Computed values

C3Ge4Si6Sn (R3m, rhombohedral)
functional: SCAN
remark: doubtful: it includes the strain energy of another functional's geometry
enthalpy of formation: 0.36 eV per atom

ordered ScSe0.2Te0.8 (R-3m, rhombohedral)
functional: MS-PBEl
enthalpy of formation: -1.21 eV per atom

NbSe6Sn2 (C2/m, monoclinic)
functional: rev-vdW-DF2
enthalpy of formation: -0.46 eV per atom

C5H13Cl3N2Mg (P21)
functional: rVV10
enthalpy of formation: -0.51 eV per atom